Relaxed structures from a DFT study of interstitial O in a stack of amorphous HfO2 and amorphous SiO2 between TiN(001) electrodes with 1.7 more O per nm²

They can include metastable forms and reference structures, such as a clean host or a free molecule. Learned potentials proposed many of the starting structures, and made any amorphous part.

A periodic cell (Hf35N65O123Si24Ti65), relaxed in HSE06:
312
Lattice="10.79 0 0 0 10.79 0 -0.2897 2.055 31.5144" pbc="T T T"
N 6.361 0.363 0.044
N 10.581 1.233 0.013
N 5.514 4.502 0.013
N 0.544 7.809 0.027
N 2.216 10.315 0.04
N 3.898 2.031 0.061
N 8.003 2.821 0.126
N 9.686 5.365 0.091
N 7.171 6.951 0.107
Ti 2.613 8.195 0.148
N 4.657 8.621 0.082
N 8.826 9.48 0.058
Ti 4.29 10.692 0.114
Ti 5.935 2.403 0.17
Ti 3.455 4.109 0.153
Ti 1.015 5.804 0.152
Ti 5.049 6.58 0.158
Ti 6.355 0.356 2.145
N 8.452 0.775 2.084
Ti 10.554 1.168 2.068
N 1.789 1.599 2.074
Ti 3.791 1.979 2.127
N 5.95 2.418 2.108
Ti 8.134 2.842 2.107
N 10.106 3.263 2.058
Ti 1.349 3.602 2.132
N 3.455 4.086 2.106
N 7.607 4.9 2.086
Ti 9.623 5.354 2.115
N 0.951 5.75 2.107
Ti 3.027 6.168 2.082
N 5.117 6.581 2.115
Ti 7.224 7 2.115
N 9.267 7.423 2.082
N 2.606 8.251 2.108
N 6.781 9.077 2.075
Ti 8.828 9.479 2.126
N 0.122 9.91 2.057
Ti 2.207 10.377 2.114
N 4.293 10.722 2.096
Ti 5.587 4.506 2.151
Ti 0.485 7.869 2.152
Ti 4.747 8.669 2.157
Ti 4.293 10.736 4.139
N 6.366 0.347 4.214
N 10.518 1.2 4.196
N 3.854 2.018 4.209
Ti 5.967 2.405 4.205
N 8.025 2.854 4.184
N 1.372 3.68 4.201
Ti 3.441 4.125 4.179
N 5.523 4.513 4.205
Ti 7.587 4.878 4.25
N 9.677 5.339 4.193
Ti 1.013 5.795 4.181
N 3.041 6.174 4.21
Ti 5.058 6.592 4.177
N 7.197 6.997 4.207
N 0.541 7.839 4.2
Ti 2.593 8.21 4.244
N 4.702 8.663 4.215
Ti 6.809 9.109 4.246
N 8.863 9.492 4.195
Ti 0.119 9.895 4.2
N 2.201 10.327 4.237
Ti 8.425 0.815 4.282
Ti 1.785 1.604 4.307
Ti 10.082 3.281 4.253
Ti 9.3 7.388 4.279
Ti 5.536 4.556 6.239
N 8.431 0.773 6.329
Ti 10.548 1.169 6.32
N 1.781 1.621 6.334
Ti 3.828 2.03 6.331
N 5.94 2.433 6.279
Ti 8.016 2.871 6.305
N 10.081 3.273 6.345
Ti 1.348 3.658 6.275
N 3.442 4.101 6.271
N 7.599 4.932 6.319
Ti 9.662 5.381 6.259
N 0.959 5.777 6.313
Ti 3.074 6.166 6.343
N 5.113 6.604 6.287
Ti 7.167 7 6.321
Ti 0.546 7.879 6.266
N 2.632 8.264 6.307
Ti 4.739 8.663 6.269
Ti 8.832 9.463 6.275
Ti 2.223 10.374 6.332
Ti 6.348 11.113 6.267
N 9.269 7.423 6.366
N 6.791 9.08 6.369
N 0.137 9.914 6.376
N 4.287 10.735 6.361
Ti 1.744 1.645 8.349
Ti 5.946 2.409 8.306
Ti 3.435 4.225 8.309
N 5.505 4.53 8.278
N 9.683 5.346 8.347
N 4.749 8.686 8.343
Ti 8.395 0.78 8.367
N 3.852 2.041 8.396
Ti 10.07 3.386 8.364
N 1.325 3.729 8.411
Ti 7.536 4.898 8.356
Ti 0.994 5.816 8.393
Ti 5.071 6.601 8.367
Ti 9.358 7.37 8.425
N 0.552 7.858 8.41
Ti 2.624 8.196 8.36
N 8.894 9.491 8.38
Ti 0.066 9.865 8.446
N 6.341 11.145 8.383
N 10.507 1.199 8.479
N 8.001 2.884 8.482
N 3.048 6.198 8.489
N 7.19 6.995 8.476
Ti 6.831 9.154 8.484
N 2.231 10.318 8.493
Ti 4.38 10.639 8.463
O 5.882 2.55 10.314
O 3.214 4.149 10.345
O 2.925 8.154 10.342
O 8.388 0.873 10.389
O 1.748 1.85 10.404
O 7.539 4.913 10.377
O 5.154 6.5 10.407
Hf 3.912 2.18 10.535
O 10.011 3.194 10.464
O 9.197 7.154 10.465
O 7.049 8.996 10.483
O 0.312 10.149 10.5
O 4.053 10.897 10.541
O 1.103 5.928 10.553
Hf 7.133 6.921 10.732
Hf 7.761 2.967 10.81
Hf 10.45 1.218 10.979
Hf 2.266 9.903 10.97
Hf 3.294 6.228 11.071
Hf 1.117 3.948 11.236
Hf 10.516 7.112 11.951
Hf 7.71 10.225 12.015
O 1.371 8.291 12.218
O 0.673 2.246 12.53
O 4.034 2.21 12.522
O 2.497 4.825 12.515
O 9.246 0.916 12.595
O 6.574 1.1 12.619
O 9.182 8.835 12.579
O 7.978 3.485 12.744
O 10.58 5.147 12.659
O 6.951 6.764 12.79
O 2.485 10.805 12.842
O 5.914 9.466 12.885
O 3.838 7.083 12.955
O 5.236 4.542 13.08
Hf 4.698 11.158 13.381
Hf 3.62 3.722 13.848
Hf 6.952 4.915 13.82
Hf 8.024 1.744 14.05
O -0.105 7.417 14.045
Hf 2.153 7.781 14.002
Hf 5.451 7.858 13.988
Hf 1.498 1.335 14.173
O 8.033 10.381 14.331
O 3.766 9.158 14.389
O 1.641 3.393 14.483
Hf 0.127 4.608 14.62
Hf 9.625 9.06 14.551
O 3.548 1.644 14.753
O 0.019 10.789 14.814
O 1.776 6.026 14.941
O 9.706 2.925 14.985
O 6.849 3.206 15.069
O 5.881 6.165 15.146
O 5.79 11.386 15.088
O 8.515 5.236 15.525
O 8.109 8.147 15.563
O 4.233 3.917 15.836
O 1.784 8.61 15.815
O 5.588 8.818 15.921
O 8.217 1.367 16.14
O 1.331 1.684 16.329
Hf 7.121 10.146 16.263
Hf 4.869 1.904 16.418
Hf 3.668 9.109 16.527
O 3.582 6.964 16.559
Hf 10.238 11.754 16.628
Hf 8.239 3.449 16.656
O 0.22 5.031 16.665
Hf 5.021 5.511 16.837
Hf 1.462 6.74 16.872
Hf 8.545 6.727 16.927
O 10.373 7.647 16.935
O 9.199 10.009 17.036
O 3.537 11.062 16.962
O 6.301 3.711 17.541
O 6.194 11.484 17.619
O 9.849 2.648 17.702
O 6.667 6.587 17.702
Hf 2.199 1.387 18.138
O 8.797 4.914 18.223
O 6.967 9.169 18.208
O 0.529 10.885 18.201
O 4.077 2.446 18.268
O 1.547 8.34 18.39
Hf 0.083 4.178 18.538
Hf 10.334 9.046 18.492
O 1.605 5.66 18.677
O 4.458 6.035 18.741
O 4.12 8.895 18.672
O 1.484 2.962 19.092
O 9.017 7.406 19.092
Hf 5.737 7.758 19.093
Hf 5.9 2.892 19.342
O 7.585 1.911 19.405
Hf 7.062 10.805 19.417
Hf 2.508 8.962 19.977
O 9.036 10.164 20.01
O 2.712 11.125 19.962
Hf 2.975 5.503 20.121
Hf 8.453 5.794 20.137
O 5.326 11.824 20.192
O 10.196 4.68 20.543
O 0.451 9.1 20.529
O 7.083 4.193 20.569
O 4.632 4.306 20.646
O 6.322 6.525 20.625
O 6.3 9.22 20.692
O 3.153 7.327 20.801
Si 3.931 11.545 20.945
Si 5.914 5.088 21.285
Si 10.018 9.884 21.285
O 1.762 4.903 21.595
O 4.123 10.095 21.7
O 3.716 1.989 21.959
Si 0.295 4.405 21.956
O -0.155 11.175 21.988
O 8.43 6.131 22.058
Si 5.681 9.679 22.102
O 0.272 2.841 22.333
O 9.278 8.986 22.408
O 6.497 11.003 22.582
O 5.775 5.1 22.877
Si 0.408 12.225 23.065
O 10.403 5.104 23.25
O 5.63 8.632 23.312
O 6.534 2.699 23.503
Si 8.949 5.773 23.526
O 1.944 11.867 23.452
Si 3.355 1.828 23.556
O 0.636 8.363 23.723
Si 9.807 8.528 23.879
Si 6.2 11.957 23.878
Si 6.425 4.216 24.082
O 3.165 9.11 24.104
O 4.602 11.786 24.182
O 7.907 4.813 24.333
O 9.128 7.153 24.346
O 3.223 3.163 24.45
Si 4.599 8.494 24.545
O 10.424 12.06 24.469
Si 1.747 8.803 24.816
O 4.34 6.942 24.89
O 9.531 9.662 24.988
O 7.083 11.465 25.096
O 5.433 4.203 25.369
O 1.225 10.134 25.546
Si 10.542 10.817 25.522
Si 3.882 3.874 25.768
O 1.972 7.599 25.878
O 5.107 9.154 25.931
O 3 5.177 26.131
Si 3.31 6.732 26.142
Si 7.131 11.59 26.715
O 7.811 2.227 27.029
O 10.241 11.325 26.991
O 3.772 3.064 27.148
O 7.854 10.233 27.207
O 5.591 11.699 27.212
O 4.024 7.328 27.48
Si 4.91 8.7 27.496
O 8.207 4.845 27.626
O 8.675 7.533 27.651
O 1.666 12.464 27.657
O 10.145 3.018 27.81
Si 8.556 3.295 28.003
Si 0.088 12.382 28.043
O 6.32 8.488 28.205
Si 7.902 8.906 28.151
O 4.152 9.868 28.349
Si 2.82 2.549 28.363
Si 8.534 6.157 28.558
Si 4.962 11.27 28.636
O 3.889 12.385 29.217
O 2.108 3.555 29.39
O 8.097 2.982 29.514
O 9.796 5.696 29.478
O 8.66 9.329 29.509
O -0.114 11.873 29.535
O 7.34 6.542 29.587
O 6.204 11.101 29.611
Ti 1.603 3.64 31.216
Ti 8.095 2.849 31.322
Ti 9.918 5.356 31.294
Ti 8.951 9.417 31.297
Ti 7.24 6.905 31.373
N 2.751 8.219 31.439
Ti 6.511 11.176 31.433
Ti -0.146 11.92 31.371
N 1.114 5.71 31.506

A periodic cell (Hf35N65O123Si24Ti65), relaxed in HSE06:
312
Lattice="10.79 0 0 0 10.79 0 -0.2897 2.055 31.5144" pbc="T T T"
N 10.633 1.127 0.023
N 1.483 3.546 0.018
N 5.591 4.393 0.043
N 0.617 7.694 0.033
N 6.44 0.256 0.055
N 3.981 1.913 0.077
N 8.099 2.718 0.138
N 9.753 5.262 0.109
N 7.246 6.829 0.124
N 4.726 8.513 0.096
N 8.909 9.374 0.059
N 2.305 10.202 0.068
Ti 4.366 10.591 0.126
Ti 6.021 2.273 0.198
Ti 3.537 3.993 0.175
Ti 1.092 5.684 0.174
Ti 5.115 6.467 0.174
Ti 2.694 8.092 0.168
N 8.529 0.661 2.117
Ti 10.623 1.052 2.101
N 1.868 1.487 2.082
Ti 3.886 1.876 2.141
N 6.036 2.31 2.142
Ti 8.207 2.722 2.13
N 10.185 3.151 2.084
N 3.534 3.967 2.135
N 7.691 4.783 2.113
Ti 9.691 5.237 2.132
N 1.027 5.63 2.124
Ti 3.113 6.03 2.104
N 5.2 6.462 2.135
Ti 7.304 6.881 2.123
N 9.344 7.306 2.103
N 2.686 8.131 2.117
N 6.861 8.96 2.088
Ti 8.905 9.366 2.141
N 0.201 9.795 2.061
Ti 2.279 10.271 2.135
N 4.377 10.611 2.134
Ti 6.453 0.253 2.154
Ti 1.416 3.479 2.159
Ti 5.682 4.392 2.185
Ti 0.561 7.755 2.168
Ti 4.828 8.55 2.175
N 10.594 1.078 4.221
N 3.948 1.899 4.238
Ti 6.037 2.269 4.216
N 8.111 2.735 4.234
N 1.466 3.558 4.22
Ti 3.532 3.997 4.213
N 5.605 4.388 4.239
N 9.762 5.21 4.225
Ti 1.09 5.67 4.184
N 3.125 6.055 4.238
Ti 5.148 6.482 4.221
N 7.282 6.872 4.229
N 0.616 7.715 4.216
Ti 2.664 8.091 4.245
N 4.785 8.54 4.228
Ti 6.902 8.996 4.228
N 8.943 9.372 4.218
Ti 0.177 9.763 4.185
N 2.285 10.201 4.232
Ti 4.419 10.622 4.212
N 6.459 11.016 4.239
Ti 8.478 0.693 4.334
Ti 1.899 1.473 4.304
Ti 10.179 3.17 4.283
Ti 7.669 4.758 4.28
Ti 9.384 7.254 4.312
Ti 10.639 1.048 6.34
N 1.878 1.489 6.334
N 6.032 2.308 6.336
Ti 1.426 3.517 6.297
N 3.531 3.981 6.316
Ti 5.645 4.425 6.285
Ti 9.748 5.239 6.304
N 1.049 5.645 6.349
N 5.197 6.467 6.303
Ti 0.646 7.736 6.269
N 2.72 8.123 6.319
Ti 4.819 8.514 6.279
Ti 8.934 9.339 6.3
Ti 2.27 10.23 6.301
N 4.372 10.612 6.327
Ti 6.464 11.018 6.318
N 8.533 0.652 6.369
Ti 3.912 1.934 6.374
Ti 8.121 2.748 6.381
N 10.175 3.146 6.402
N 7.699 4.802 6.37
Ti 3.181 6.024 6.368
Ti 7.233 6.861 6.366
N 9.352 7.287 6.381
N 6.878 8.962 6.379
N 0.215 9.773 6.368
Ti 1.882 1.414 8.347
N 5.601 4.404 8.313
N 4.829 8.565 8.344
Ti 4.473 10.562 8.292
Ti 8.482 0.662 8.395
Ti 5.966 2.267 8.413
Ti 10.265 3.262 8.45
N 1.462 3.575 8.4
Ti 3.508 4.051 8.393
Ti 7.641 4.713 8.431
N 9.784 5.204 8.414
Ti 5.172 6.503 8.367
Ti 9.442 7.24 8.423
N 0.636 7.729 8.396
Ti 2.685 8.117 8.382
N 8.963 9.368 8.383
N 10.613 1.055 8.463
N 3.921 1.89 8.541
Ti 1.067 5.684 8.467
N 3.14 6.082 8.51
N 7.279 6.875 8.494
Ti 6.898 9.056 8.5
Ti 0.13 9.715 8.47
N 2.341 10.155 8.457
N 6.442 11.026 8.452
N 8.098 2.73 8.607
O 1.888 1.183 10.312
O 5.868 2.393 10.363
O 3.436 4.15 10.44
O 7.587 4.781 10.427
O 5.236 6.478 10.39
O 2.881 8.098 10.361
O 0.257 9.865 10.421
O 1.155 5.83 10.548
O 9.246 7.171 10.498
O 7.084 8.923 10.521
O 8.713 0.722 10.574
O 10.366 3.057 10.587
Hf 7.198 6.787 10.693
Hf 3.759 2.152 10.789
Hf 7.727 2.751 10.911
Hf 3.364 6.198 10.999
Hf -0.058 1.054 11.076
Hf 2.192 9.85 11.068
O 3.973 10.835 11.357
Hf 0.877 4.236 11.743
Hf 7.759 10.166 11.967
Hf 10.39 7.344 12.08
O 2.168 2.715 12.208
O 7.166 1.28 12.419
O 1.393 8.208 12.432
O 4.583 2.251 12.649
O 9.362 9.088 12.634
O 1.332 10.977 12.621
O 10.27 5.347 12.666
O 2.454 5.406 12.728
O 7.994 3.655 12.753
O 7.023 6.862 12.794
O 10.042 1.671 12.939
O 4.093 7.281 12.861
O 6.037 9.673 12.946
O 5.046 4.691 13.004
Hf 4.57 11.144 13.335
Hf 3.442 3.707 13.63
Hf 6.784 4.953 13.757
Hf 5.594 7.986 13.939
Hf 8.214 1.975 14.049
O 1.034 3.654 14.034
Hf 2.399 7.479 13.973
Hf 1.072 1.559 14.136
O 10.171 7.259 14.178
O 3.629 9.392 14.163
O 8.159 10.588 14.322
O 3.173 1.64 14.552
Hf 10.464 5.054 14.704
Hf 9.643 9.159 14.721
O 6.781 3.314 15.011
O 5.686 11.576 14.979
O 1.476 6.019 15.097
O 5.776 6.27 15.081
O 9.556 3.22 15.175
O -0.133 10.934 15.151
O 8.301 5.411 15.506
O 1.641 8.679 15.534
O 4.018 3.96 15.645
O 7.943 8.421 15.604
O 5.42 9.033 15.796
O 8.106 1.549 16.137
O 3.427 7.141 16.236
Hf 6.983 10.36 16.166
Hf 4.603 1.964 16.276
Hf 3.494 9.305 16.322
O 1.141 2.049 16.376
Hf 8.011 3.602 16.701
Hf 4.839 5.607 16.691
Hf 10.065 1.223 16.801
O 10.454 5.651 16.804
Hf 1.194 7.076 16.829
O 10.156 8.223 16.782
Hf 8.463 6.894 16.936
O 3.28 11.235 16.86
O 6.054 3.946 17.442
O 8.796 10.458 17.521
O 5.962 11.636 17.489
O 6.507 6.747 17.598
O 9.717 2.947 17.762
Hf 2.052 1.676 18.14
O 6.699 9.299 18.096
O 3.929 2.6 18.18
O 8.5 5.071 18.281
O 1.358 8.594 18.317
O 0.411 11.127 18.282
O 4.231 6.199 18.54
O 3.926 9.039 18.476
Hf -0.121 4.478 18.577
O 1.444 5.899 18.558
Hf 10.153 9.32 18.583
O 8.97 7.531 19.032
Hf 5.528 7.89 18.971
O 7.478 2.103 19.071
O 1.359 3.288 19.081
Hf 5.764 3.022 19.21
Hf 7.051 10.93 19.222
Hf 2.419 9.177 19.871
O 2.678 11.332 19.916
Hf 2.815 5.668 19.997
Hf 8.237 5.965 20.135
O 8.914 10.312 20.129
O 5.319 11.96 20.112
O 6.918 4.273 20.533
O 4.448 4.46 20.513
O 10.006 4.822 20.549
O 6.141 6.607 20.529
O 0.379 9.313 20.542
O 3.085 7.511 20.632
O 6.234 9.334 20.563
Si 3.931 11.681 20.89
Si 5.734 5.166 21.219
Si 9.941 10.036 21.362
O 1.591 5.149 21.499
O 4.088 10.207 21.605
O 3.766 2.099 21.948
Si 0.175 4.562 21.931
Si 5.647 9.757 22
O 8.255 6.298 22.058
O 10.492 11.351 22.062
O 0.274 3.005 22.346
O 9.252 9.06 22.436
O 6.457 11.061 22.539
O 5.623 5.102 22.811
Si 0.391 1.591 23.084
O 10.257 5.238 23.215
O 5.584 8.671 23.185
O 1.933 11.939 23.333
Si 3.349 1.878 23.528
O 6.513 2.74 23.501
Si 8.811 5.914 23.509
O 0.608 8.387 23.729
Si 9.79 8.607 23.902
Si 6.183 11.988 23.862
Si 6.33 4.267 24.029
O 3.16 9.136 24.028
O 4.581 11.824 24.167
O 7.774 4.939 24.291
O 9.04 7.267 24.364
O 3.168 3.177 24.465
Si 4.596 8.511 24.455
O 10.501 12.215 24.538
O 4.315 6.96 24.801
Si 1.756 8.848 24.775
O 9.568 9.788 24.967
O 7.08 11.47 25.063
O 5.374 4.243 25.336
O 1.28 10.211 25.474
Si -0.184 10.908 25.52
Si 3.84 3.896 25.773
O 1.99 7.659 25.849
O 5.139 9.148 25.844
O 2.965 5.21 26.104
Si 3.314 6.758 26.083
Si 7.198 11.564 26.687
O 7.921 2.182 26.994
O 10.312 11.307 27.02
O 3.784 3.095 27.16
O 7.911 10.195 27.176
O 5.677 11.703 27.226
O 4.067 7.327 27.406
Si 4.967 8.688 27.418
O 8.275 4.787 27.637
O 8.74 7.477 27.655
O 1.743 12.412 27.682
O 10.228 2.979 27.863
Si 8.63 3.238 28.011
O 6.375 8.431 28.118
Si 7.957 8.86 28.125
Si 0.17 12.341 28.088
O 4.223 9.851 28.286
Si 2.884 2.516 28.389
Si 8.597 6.102 28.569
Si 5.045 11.232 28.635
O 3.978 12.356 29.218
O 2.158 3.49 29.43
O 8.145 2.891 29.508
O 9.853 5.627 29.494
O 8.697 9.262 29.502
O 7.397 6.483 29.594
O 6.263 11.005 29.625
O -0.026 11.794 29.564
Ti 8.194 2.745 31.318
Ti 1.678 3.55 31.271
Ti 9.971 5.242 31.303
Ti 9.028 9.31 31.29
Ti 7.314 6.802 31.39
Ti -0.089 11.808 31.404
N 2.831 8.108 31.463
Ti 6.581 11.084 31.462

A periodic cell (Hf35N65O122Si24Ti65), relaxed in HSE06:
311
Lattice="10.79 0 0 0 10.79 0 -0.2897 2.055 31.5144" pbc="T T T"
N 10.584 1.163 0.041
N 1.427 3.601 0.025
N 6.387 0.307 0.059
N 3.919 1.973 0.077
N 8.041 2.771 0.144
N 5.535 4.451 0.052
N 9.702 5.307 0.11
N 7.189 6.889 0.13
N 0.562 7.757 0.05
N 4.674 8.565 0.095
N 8.858 9.437 0.072
N 2.236 10.26 0.077
Ti 4.327 10.65 0.14
Ti 5.957 2.335 0.207
Ti 3.473 4.05 0.186
Ti 1.033 5.737 0.183
Ti 5.068 6.523 0.188
Ti 2.636 8.148 0.181
N 8.472 0.717 2.129
Ti 10.565 1.113 2.095
N 1.815 1.544 2.099
Ti 3.841 1.92 2.146
Ti 8.143 2.772 2.128
N 10.129 3.202 2.083
N 3.477 4.023 2.138
N 7.632 4.84 2.118
N 0.973 5.691 2.131
Ti 3.064 6.104 2.116
N 5.141 6.521 2.144
Ti 7.233 6.939 2.126
N 9.287 7.364 2.106
N 2.626 8.194 2.132
N 6.806 9.019 2.102
N 0.145 9.847 2.086
Ti 2.214 10.32 2.142
N 4.316 10.669 2.141
Ti 6.39 0.31 2.156
N 5.978 2.364 2.153
Ti 1.36 3.538 2.172
Ti 5.63 4.448 2.197
Ti 9.628 5.285 2.16
Ti 0.518 7.812 2.18
Ti 4.764 8.617 2.187
Ti 8.852 9.422 2.152
N 10.541 1.135 4.235
Ti 5.973 2.333 4.221
N 8.051 2.793 4.248
N 1.402 3.614 4.224
Ti 3.458 4.049 4.217
N 5.541 4.451 4.247
N 9.703 5.273 4.224
Ti 1.026 5.734 4.209
Ti 5.092 6.533 4.205
N 7.219 6.932 4.237
N 0.558 7.778 4.223
Ti 2.61 8.16 4.247
N 4.729 8.598 4.243
N 8.881 9.431 4.228
N 2.227 10.264 4.249
Ti 4.356 10.692 4.207
N 6.399 0.286 4.253
Ti 8.418 0.745 4.333
Ti 1.843 1.533 4.316
N 3.885 1.962 4.256
Ti 10.122 3.229 4.281
Ti 7.617 4.829 4.285
N 3.067 6.114 4.257
Ti 9.32 7.311 4.295
Ti 6.841 9.047 4.263
Ti 0.122 9.823 4.262
N 1.823 1.558 6.344
N 5.972 2.376 6.34
Ti 1.366 3.588 6.294
N 3.469 4.046 6.311
Ti 5.58 4.495 6.282
Ti 9.676 5.295 6.274
N 5.136 6.532 6.309
Ti 0.6 7.804 6.288
N 2.663 8.191 6.337
Ti 4.747 8.572 6.285
Ti 8.885 9.404 6.311
Ti 2.224 10.3 6.329
N 4.32 10.677 6.348
N 8.465 0.713 6.36
Ti 10.56 1.112 6.37
Ti 3.876 2.011 6.413
Ti 8.039 2.81 6.421
N 10.107 3.212 6.391
N 7.631 4.867 6.358
N 0.987 5.708 6.357
Ti 3.126 6.091 6.397
Ti 7.157 6.923 6.396
N 9.291 7.35 6.39
N 6.816 9.016 6.381
N 0.161 9.839 6.39
Ti 6.413 11.065 6.355
N 5.532 4.473 8.331
Ti 4.442 10.634 8.331
Ti 8.361 0.69 8.356
Ti 1.875 1.504 8.354
Ti 5.912 2.343 8.402
Ti 10.19 3.379 8.419
N 1.386 3.64 8.393
Ti 3.434 4.122 8.372
Ti 7.581 4.818 8.402
N 9.707 5.284 8.389
Ti 5.111 6.542 8.391
Ti 9.361 7.305 8.449
N 0.584 7.785 8.441
Ti 2.663 8.199 8.388
N 4.768 8.617 8.357
N 8.906 9.433 8.418
Ti 0.105 9.723 8.426
N 10.541 1.133 8.493
Ti 0.97 5.766 8.463
N 7.214 6.928 8.524
Ti 6.829 9.074 8.463
N 2.297 10.239 8.523
N 6.382 11.088 8.489
N 3.874 1.973 8.553
N 8.034 2.781 8.599
N 3.058 6.156 8.554
O 1.873 1.354 10.417
O 3.237 4.188 10.422
O 5.148 6.465 10.444
O 2.917 8.208 10.391
O 5.834 2.534 10.478
O 10.179 3.196 10.476
O 7.576 4.847 10.492
O 9.187 7.152 10.518
O 0.303 9.963 10.523
Hf 10.581 1.13 10.639
O 0.975 5.812 10.613
O 7.042 8.923 10.574
Hf 3.82 2.246 10.694
Hf 7.113 6.83 10.714
Hf 7.745 2.897 10.792
O 8.558 0.807 10.878
Hf 3.226 6.228 10.921
Hf 2.256 9.959 11.041
O 4.183 11.001 11.242
Hf 0.955 3.931 11.769
Hf 10.488 7.051 11.973
Hf 7.725 10.044 12.053
O 2.694 2.758 12.416
O 1.359 8.214 12.354
O 0.196 1.838 12.495
O 6.555 0.969 12.614
O 10.284 5.063 12.681
O 2.315 5.411 12.651
O 9.303 8.825 12.686
O 6.926 6.606 12.835
O 7.852 3.314 12.852
O 4.063 7.048 12.985
O 6.044 9.356 13.01
O 2.431 10.73 12.968
O 5.025 4.249 13.121
Hf 4.626 10.879 13.292
Hf 6.757 4.792 13.778
Hf 2.301 7.459 13.909
Hf 1.49 1.399 13.981
Hf 3.257 4.049 13.982
O 1.164 3.53 14.066
Hf 5.561 7.78 14.089
Hf 7.643 1.719 14.185
O 10.511 7.082 14.155
O 3.837 9.126 14.319
O 8.263 10.504 14.264
O 3.686 1.829 14.467
Hf 10.524 4.793 14.698
Hf 9.78 8.994 14.69
O 0.093 10.83 14.764
O 5.866 11.374 15.005
O 9.491 2.902 15.101
O 1.774 5.775 15.073
O 6.574 3.125 15.22
O 5.828 6.039 15.155
O 8.395 5.162 15.514
O 8.043 8.164 15.511
O 1.72 8.529 15.564
O 3.999 4.002 15.921
O 5.537 8.811 16.009
O 1.317 1.938 16.153
Hf 4.829 1.963 16.233
Hf 7.124 10.114 16.222
O 8.086 1.357 16.275
Hf 10.205 1.118 16.421
O 3.505 7.025 16.449
Hf 3.568 9.163 16.425
O -0.101 5.319 16.741
O 3.416 11.151 16.714
Hf 8.095 3.378 16.841
Hf 1.379 6.828 16.814
O 10.319 7.856 16.757
O 9.25 10.086 16.839
Hf 4.934 5.564 16.863
Hf 8.581 6.696 16.895
O 6.025 11.391 17.525
O 6.158 3.949 17.557
O 9.867 2.727 17.697
O 6.678 6.684 17.662
Hf 2.156 1.543 17.97
O 0.526 11.028 18.018
O 4.065 2.477 18.158
O 1.548 8.514 18.22
O 7.096 9.259 18.181
O 8.664 4.913 18.274
Hf 10.311 9.209 18.362
Hf 0.009 4.276 18.558
O 1.548 5.778 18.622
O 4.117 9.029 18.564
O 4.395 6.235 18.71
O 7.473 2.14 18.996
O 1.481 3.096 18.993
O 9.115 7.42 18.991
Hf 5.745 7.897 19.001
Hf 5.746 3.069 19.29
Hf 7.013 10.979 19.265
Hf 2.496 9.15 19.845
O 2.733 11.291 19.845
O 9.022 10.346 19.887
Hf 2.902 5.706 20.093
Hf 8.394 5.892 20.105
O 5.353 11.99 20.161
O 0.445 9.301 20.384
O 10.134 4.743 20.534
O 7.003 4.279 20.555
O 4.549 4.49 20.592
O 6.285 6.644 20.567
O 6.281 9.375 20.583
O 3.059 7.532 20.743
Si 3.926 11.684 20.872
Si 9.999 10.043 21.169
Si 5.862 5.214 21.258
O 1.691 5.094 21.552
O 4.116 10.228 21.605
O 3.721 2.111 21.91
Si 0.26 4.519 21.944
O 10.573 11.331 21.916
O 8.369 6.215 22.024
Si 5.674 9.796 22.018
O 0.347 2.959 22.314
O 9.296 9.088 22.272
O 6.505 11.095 22.535
O 5.721 5.168 22.846
Si 0.425 1.53 23.014
O 10.336 5.186 23.231
O 5.607 8.713 23.198
O 1.959 11.892 23.335
Si 3.353 1.882 23.506
O 6.551 2.775 23.497
Si 8.894 5.886 23.498
O 0.634 8.459 23.618
Si 9.809 8.649 23.763
Si 6.214 12.024 23.857
O 3.172 9.184 24.026
Si 6.388 4.296 24.06
O 4.608 11.848 24.121
O 7.845 4.95 24.319
O 9.101 7.294 24.256
O 3.183 3.182 24.441
O 10.479 12.175 24.437
Si 4.603 8.552 24.458
Si 1.749 8.87 24.725
O 4.324 6.996 24.782
O 9.54 9.794 24.859
O 7.082 11.504 25.073
O 5.392 4.25 25.337
O 1.236 10.196 25.468
Si -0.224 10.903 25.464
Si 3.846 3.908 25.754
O 1.96 7.647 25.765
O 5.133 9.185 25.848
Si 3.298 6.781 26.043
O 2.973 5.229 26.058
Si 7.167 11.593 26.702
O 10.265 11.356 26.948
O 7.865 2.22 27.014
O 3.749 3.117 27.144
O 7.885 10.224 27.183
O 5.636 11.72 27.214
O 4.019 7.368 27.376
Si 4.931 8.722 27.419
O 8.227 4.827 27.645
O 8.698 7.514 27.662
O 1.693 12.45 27.659
O 10.177 3.01 27.849
Si 8.583 3.279 28.024
O 6.334 8.469 28.129
Si 7.918 8.894 28.144
Si 0.117 12.368 28.051
O 4.177 9.881 28.281
Si 2.836 2.548 28.375
Si 8.551 6.142 28.58
Si 4.996 11.265 28.629
O 3.924 12.385 29.202
O 2.115 3.524 29.418
O 8.106 2.938 29.521
O 9.809 5.667 29.5
O 8.651 9.304 29.518
O -0.085 11.816 29.529
O 7.35 6.528 29.6
O 6.216 11.053 29.62
Ti 8.126 2.791 31.335
Ti 1.64 3.592 31.267
Ti 9.923 5.316 31.319
Ti 8.973 9.356 31.318
Ti 7.266 6.855 31.396
Ti -0.148 11.861 31.37
N 2.772 8.161 31.474
Ti 6.517 11.129 31.46
